ZrTiSi₂ [P2/m] was studied in DFT (PBEsol), where its mean distance d_avg of the 12 nearest atoms from the Si site equals 2.836 angstrom.